{"compound": "tetragonal Cu₄KS₃", "space_group": "No. 123", "system": "neutral copper vacancy defect (VCu), 32-atom cell", "method": "GGA-PBEsol", "density of states N(E) averaged over approximately EF ± 0.4 eV [states/eV per atom]": 0.552}